Task: estimate the PET-OMAD-S (machine-learned potential) result for Al7 Ca2 Cd1 (P4mm, no. 99).
Answer: formation energy -0.19 eV/atom

Task: estimate the RPA@r2SCAN result for As1 Na1 S2 (R-3m, no. 166) (remark: doubtful: it includes the strain energy of another functional's geometry).
Answer: formation energy -0.67 eV/atom

Task: estimate the rev-vdW-DF2 result for Sr2AgHg (Amm2).
Answer: formation energy -0.42 eV/atom

Task: estimate the LDA result for C2 Ti1 V1 (P63/mmc, no. 194) (remark: doubtful: it includes the strain energy of another functional's geometry).
Answer: formation energy -0.74 eV/atom

Task: estimate the r2SCAN+rVV10 result for Pd1 Ta2 (P4/nmm, no. 129).
Answer: formation energy -0.27 eV/atom

Task: estimate the r²SCAN result for MgAu2SiSSe3 (Cm).
Answer: formation energy -0.49 eV/atom

Task: estimate the HSE result for Ba1 Ge1 Si2 Zn4 (P4/mmm, no. 123).
Answer: formation energy -0.20 eV/atom

Q: What does MS-B86bl give for N3 Nb1 Ti2 (Immm, no. 71)?
A: The formation energy is -1.39 eV/atom.

Q: What does PBEsol+D3(BJ) give for LiZn2GaSe4 (I-42m)?
A: The formation energy is -0.73 eV/atom.

Task: estimate the HSE result for HfZnGa2 (P4/mmm).
Answer: formation energy -0.42 eV/atom

Q: What does rev-vdW-DF2 give for K1 S2 Se1 Sn1 (P1, no. 1) (remark: doubtful: it includes the strain energy of another functional's geometry)?
A: The formation energy is -0.73 eV/atom.

Task: estimate the r²SCAN result for Ca1 In1 S1 Y2 (P4/mmm, no. 123).
Answer: formation energy -1.07 eV/atom